First-principles data

formula  case  functional  remark  Hirshfeld charge on the Ge atom [e]  least positive Hirshfeld charge on one lone H on the central Ge [e]  most positive Hirshfeld charge on one lone H on the central Ge [e]  Hirshfeld charge on the hydroxo ligand [e]  Hirshfeld spin population on the Ge atom  lowest Hirshfeld spin population on one lone H on the central Ge
gaseous GeH3(OH)⁻  doublet, anion of: hydroxygermane  ωB97X-D3(BJ)  the ion is at best metastable  -0.13  -0.18  -0.14  -0.41  0.58  0.02